Crystal	Space group	System	Method	Result
FeSi-type RuGe	-	-1% uniaxial strain along [111]	DFT-PBEsol	energy relative to the unstrained cell 1.371 meV/atom; uniaxial stress, positive in tension -3.105 GPa
ordered Mg0.4Cd0.6S0.8Se0.2	Imm2, #44	+1.5% biaxial strain in the (001) plane, other dimensions held	r2SCAN-L	energy relative to the unstrained cell 3.549 meV/atom; mean in-plane stress, positive in tension 1.742 GPa
YCoAl2	Cmcm, #63	+1% uniaxial strain along [100]	PET-OMat-S (machine-learned potential)	energy relative to the unstrained cell 0.424 meV/atom; uniaxial stress, positive in tension 0.768 GPa
Ga2AlN2P	P3m1, #156	+2% biaxial strain in the (11-20) plane	PET-OMAD-S (machine-learned potential)	energy relative to the unstrained cell 8.503 meV/atom; mean in-plane stress, positive in tension 4.918 GPa
CuAgGeS2Te	Cm, #8	+3% biaxial strain in the (010) plane	DFT-r2SCAN	energy relative to the unstrained cell 13.90 meV/atom; mean in-plane stress, positive in tension 3.142 GPa
ordered InAs0.8Sb0.2	R3m, #160	+0.75% uniaxial strain along [11-20]	GFN1-xTB (tight binding)	energy relative to the unstrained cell 0.016 meV/atom; uniaxial stress, positive in tension 0.145 GPa
ordered Ga0.25Al0.75As0.5Sb0.5	P3m1, #156	+2.25% shear strain between [0001] and [11-20]	PET-OMat-S (machine-learned potential)	energy relative to the unstrained cell 1.110 meV/atom; shear stress 0.589 GPa
MgCu2GeSe4	I-42m, #121	-3% uniaxial strain along [001]	DFT-r2SCAN	energy relative to the unstrained cell 2.602 meV/atom; uniaxial stress, positive in tension -1.194 GPa